Computed values

- Ag1 Bi1 K2 in Cmcm: DFT-PBE mh* (harmonic average over directions) 1.260 m_e, Voigt–Reuss–Hill shear modulus 8.08 GPa, Hill Young's modulus EH 20.67 GPa, Poisson's ratio (Voigt–Reuss–Hill average) 0.280, polycrystalline longitudinal sound velocity 2.443 km s⁻¹, S-wave velocity of the polycrystalline material 1.351 km s⁻¹
- Mo1 N7 W6 in Cm, neutral v(W) (site 3 of 6), 42-atom cell, from the pure elements: DFT-PBE E_form -3.02 eV
- Cd1 Se1 Te1 Zn1(11-20) surface in P3m1, 6.5 Å film: PBE+D3(BJ) calculated bandgap 1.78 eV
- Mo4 S1 Se7 in P3m1, neutral v(Mo) (site 2 of 4), 36-atom cell, from the pure elements: r2SCAN+D3(BJ) E_form 5.74 eV
- Ge3 Si2 Sn1 in Imm2: GLLB-SC mh* (harmonic average over directions) 0.109 m_e
- Mo1 Se4 Ta1 in Cm, 2D sheet, 1 layer: optB88-vdW work function 5.63 eV
- Ce2 Ni1 Si3(11-20) surface in P-6m2, 4.0 Å film: DFT-r2SCAN (remark: doubtful: it includes the strain energy of another functional's geometry) surface energy per unit area 1.51 J/m²
- Ta2NbIr in Fm-3m: DFT-PBEsol N(E) within ~0.4 eV of EF 0.519 states/eV per atom
- Pt2 S1 Se3 in P3m1, neutral v(Se) (site 2 of 3), 24-atom cell: PBE+D3(BJ) N(E) within ~0.4 eV of EF 0.271 states/eV per atom
- vanadium(IV) fluoride, 2D sheet: DFT (LDA) ionization potential 7.19 eV
- Pt1 Rh1 in R-3m, neutral v(Pt), 32-atom cell, Rh-rich: DFT-PBEsol E_form 1.47 eV
- CdAs2 in I4122, neutral H interstitial, 24-atom cell, As-rich: PET-OMAD-S (machine-learned potential) E_form 0.75 eV
- Al5 W1 in P6₃22: DFT-r2SCAN N(E) within ~0.4 eV of EF 0.177 states/eV per atom
- SrLaGaO4 in I4mm: HSE06@PBE calculated Eg^dir 5.469 eV
- Ca2 S1 Se1 in P4/mmm: DFT-PBEsol cell volume per atom 23.8 A^3/atom
- C1 Hf2 N1 in P4/mmm: PET-OMAD-S (machine-learned potential) formation energy -1.55 eV/atom
- Hf1 N8 Nb4 Zr3 in P-6m2: DFT-PBE (remark: doubtful: it includes the strain energy of another functional's geometry) formation energy -1.40 eV/atom
- B2 Fe3 Ni1(1 1 0) surface in Fmm2, 5.4 Å film: DFT-PBEsol work function 4.50 eV
- Al6 Cu2 Ru1(10-10) surface in P-3m1, 10.6 Å film: DFT-PBE average distance from each atom to its closest neighbor 2.480 Å, slab thickness between the outermost nuclei 9.306 Å, smallest interatomic separation 2.431 Å
- Cl2 Li1 Na1(1 1 0) surface in P4/mmm, 13.4 Å film: PET-OMAD-S+D3(BJ) (machine-learned potential) surface energy per unit area 0.33 J/m²
- orthorhombic nickel monogermanide(0 0 1) surface, 11.5 Å film: DFT-PBEsol surface energy per unit area 1.69 J/m²
- beta-hafnium nitride bromide in R-3m, 2D sheet, 2 layers: r2SCAN+rVV10 CBM depth below vacuum 4.24 eV
- In1 O8 V2 Y1 in I-4, neutral Va(V) (site 2 of 2), 24-atom cell: DFT-r2SCAN mean outward displacement of first-shell atoms from the defect site 0.254 Å, maximum change in position of a host atom 0.324 Å
- In4TeSeS2 in P3m1, neutral Te vacancy, under -1.5% of biaxial strain in the (0001) plane (on the ordered crystal's own axes), 32-atom cell: HSE06@PBE calculated widest gap in the density of states around EF 0.956 eV, calculated energy gap between occupied and unoccupied states 0.956 eV